[RPBE//rev-vdW-DF2] RhHCl2 adsorbed on the Al/Rh termination of RhAl(110) (remark: the same calculation in rev-vdW-DF2 missed its lab check): formation energy w.r.t. Rh(s) + HCl(g) + H2(g) = -0.94 eV
[r2SCAN+rVV10] pristine Ru(0001), reaction MeSH → CH3S* + H* (MeSH = methanethiol), cell footprint 1.01 nm²: transition-state Bader charge of the reacting S atom = -0.13 e, transition-state Bader charge of the reacting H atom = -0.03 e